crystal, space group, theory, ΔE_mix vs. P63mc ZnTe and P63mc MgTe [meV per atom]
MgZn2Te3, Cmc21, PET-OMat-S+D3(BJ) (machine-learned potential), 9.631